- InGaZnO4 in the amorphous phase, random O atom, free of defects: r²SCAN with half a core hole (remark: such values missed their lab check; a learned potential made the glass) onset of the O K-edge absorption (where the cross-section reaches 0.25 Mb, with 1 eV broadening, calibrated to ZnO's measured peak, mean over the 7 sites where it's bonded to 1 In, 1 Ga and 2 Zn) 532.16 eV, centroid of the O K-edge absorption (over 528 to 548 eV, with 1 eV broadening, calibrated to ZnO's measured peak, mean over 64 sites) 538.86 eV, centroid of the O K-edge absorption (over 528 to 548 eV, with 1 eV broadening, calibrated to ZnO's measured peak, lowest of 64 sites) 538.07 eV, centroid of the O K-edge absorption (over 528 to 548 eV, with 1 eV broadening, calibrated to ZnO's measured peak, highest of 64 sites) 539.61 eV, scatter (1σ) of the centroid of the O K-edge absorption (over 64 sites) 0.33 eV, centroid of the O K-edge absorption (over 528 to 548 eV, with 1 eV broadening, calibrated to ZnO's measured peak, mean over the 5 sites where it's bonded to 2 Ga and 1 Zn) 539.12 eV